Computed values

Task: estimate the transition-state theory on r2SCAN+rVV10 result for the reaction O-H* + MoCl5 → O-MoCl4* + HCl at a full inhibitor layer of CF3COOH (bound by CF3COOH + OH* → C2O2F3* + H2O; 3.6 per nm²) on amorphous Al2O3 with 7.2 OH per nm² (1.11 nm² cell, gas at 10 Pa) (remark: not checked against measurements; one patch of a glass that a learned potential made; the slab has a lower form; with estimated vibrations).
Answer: Arrhenius activation energy of the reaction from the adsorbed state (400 °C) 2.07 eV, log10 of the prefactor of the reaction from the adsorbed state in s⁻¹ (400 °C) 13.2, log10 of the rate constant of the reaction from the adsorbed state in s⁻¹ (400 °C) -2.3, log10 of the reverse rate constant in s⁻¹ (400 °C) 5.3 and log10 of the reaction probability per collision (400 °C) -15.9